| formula | space group | case | theory | remark | result | expt. |
|---|---|---|---|---|---|---|
| L11 CuPt | R-3m | - | GGA-PBE | - | ρ_calc 15.33 g/cc; mean nearest-neighbour distance 2.671 Å; lattice constant a 2.742 Å; cell length c 12.91 Å; ⟨d⟩ from the Cu site to its 12 NNs 2.707 Å | a = 2.7, c = 12.9 Å (L1_1 (rhombohedral, ordered)); CuPt (rhombohedral mineral, R-3m): density 15.63 g/cm³ (calculated from X-ray cell) |
| SnGe3 | R3m | -1% uniaxial strain along [0001] | GGA-PBEsol | - | density of electronic states g(E) within roughly 0.2 eV on either side of the Fermi level 0.065 states/eV per atom; energy relative to the unstrained structure 0.947 meV per atom; σ (uniaxial, tension positive) -1.107 GPa | - |
| α-Zr | P6_3/mmc, No. 194 | +2% strain applied along the [11-20] axis | GGA-PBEsol | - | density of electronic states g(E) within roughly 0.2 eV on either side of the Fermi level 1.044 states/eV per atom; mean Fermi speed 3.282 10⁵ m/s; energy relative to the unstrained structure 2.148 meV per atom; σ (uniaxial, tension positive) 1.593 GPa | - |
| indium selenide (InSe) | - | isolated sheet | RPBE | - | electron affinity 3.69 eV | - |
| orthorhombic Al3B5N8 | Pmm2, No. 25 | external pressure of 2 GPa | HSE06@PBE | - | calculated bandgap 4.27 eV | - |
| monoclinic Mo3WS5Se3 | Cm, No. 8 | biaxial ε∥ = +0.8%, (100) plane | MACE-MPA-0+D3(BJ) (machine-learned potential) | - | energy relative to the unstrained structure 2.081 meV per atom; mean in-plane stress σ∥ (positive = tensile) 2.175 GPa | - |
| Ga6Te3Se2S | - | sheet, +2% biaxial strain in its plane | HSE06@PBE | doubtful | VBM depth below vacuum 6.03 eV | - |
| Hf9ReMn3As | P63/mmc | - | GGA-PBE | - | lattice constant a 8.546 Å; cell length c 8.378 Å | - |
| In2PAs | P-4m2 | +0.75% uniaxial strain along [001] | GFN1-xTB (tight binding) | - | V/N 27.3 Å³/atom | - |
| orthorhombic Ga2Al2PSb3 | Amm2, No. 38 | external pressure of 0.5 GPa | GLLB-SC | - | calculated bandgap 0.57 eV | - |
| orthorhombic CuGaCd intermetallic | Pmmm, No. 47 | - | LDA | without LO-TO splitting | top zone-centre optical mode 247 cm⁻¹ | - |
| monoclinic lutetium niobium oxide (LuNbO4) | P2/c, No. 13 | biaxial ε∥ = +0.75%, (001) plane | r²SCAN | - | energy relative to the unstrained structure 0.907 meV per atom; mean in-plane stress σ∥ (positive = tensile) 2.127 GPa | - |
| rhombohedral Co3Cu3Sn2 intermetallic | R3m, No. 160 | - | MACE-MPA-0 (machine-learned potential) | - | C11 126.9 GPa; C12 123.2 GPa; C13 82.75 GPa; C33 122.4 GPa; C44 24.29 GPa | - |
| tetragonal hafnium titanium nitride (Hf3Ti2N5) | I4/mmm, No. 139 | - | PW91 | - | V/N 11.0 Å³/atom | - |
| monoclinic HfSiO4 | P2, No. 3 | uniaxially strained by -2.25% along [010], zero transverse strain | r²SCAN | - | calculated min. direct gap 5.258 eV | - |
| Ba4CaZr5O15 | Cmmm | +2% uniaxial strain along [001] | PET-OMat-S (machine-learned potential) | - | V/N 15.2 Å³/atom | - |
| trigonal scandium indium aluminum nitride (ScInAlN3) | P-3m1, No. 164 | ordering with P-3m1 symmetry, 33% of pairs unlike | r²SCAN | - | lattice constant a 3.126 Å; cell length c 15.27 Å; ρ_calc 5.883 g/cc; mean nearest-neighbour distance 2.177 Å | - |
| monoclinic Pd2GeSi | P2_1, No. 4 | - | GGA-PBEsol | - | density of electronic states g(E) within roughly 0.2 eV on either side of the Fermi level 0.294 states/eV per atom | - |
| tetragonal magnesium copper oxide (MgCuO2) | P4mm, No. 99 | - | rev-vdW-DF2 | - | E_form -1.56 eV/atom | - |
| trigonal hafnium ruthenium nitride (HfRu2N3) | P-3m1, No. 164 | - | PET-MAD-S 1.6 (machine-learned potential) | - | C44 187.6 GPa; VRH Poisson's ratio 0.299; longitudinal sound velocity vl (polycrystalline) 6.358 km/s; isotropic aggregate VS 3.407 km/s; Debye temperature from elastic constants 523.1 K | - |
| orthorhombic hafnium zirconium niobium silicide (HfZrNb2Si4) | Pmm2, No. 25 | - | r²SCAN | - | calculated bandgap 0.00 eV | - |
| monoclinic magnesium zinc oxide (MgZn2O3) | P2_1/m, No. 11 | - | r2SCAN+rVV10 | doubtful: it includes the strain energy of another functional's geometry | E_form -2.05 eV/atom | - |
| rhombohedral YNaAsBr | R3m, No. 160 | external pressure of 2 GPa | PET-OMAD-S (machine-learned potential) | without LO-TO splitting | top zone-centre optical mode 214 cm⁻¹ | - |
| orthorhombic Ti3NbSi2Ge2 | Pmmm, No. 47 | -0.75% strain applied along the [001] axis | GGA-PBE | - | V/N 15.7 Å³/atom | - |